Task: estimate the r2SCAN result for Pb3GeSe4 [I4/mmm] (remark: doubtful: it includes the strain energy of another functional's geometry).
Answer: formation energy referenced to the I4/mmm phases of PbSe and GeSe 41.92 meV atom⁻¹

Q: What does rev-vdW-DF2 give for tetragonal PbGe₃Se₄ [I4/mmm, #139] (remark: doubtful: the cell and its end members may not have kept one structure)?
A: The formation energy referenced to the I4/mmm phases of PbSe and GeSe is 46.94 meV atom⁻¹.